Simulation summary

C6H11Cl3O2 (P21) / r2SCAN with spin–orbit coupling / r2SCAN gap with the coupling: 5.99 eV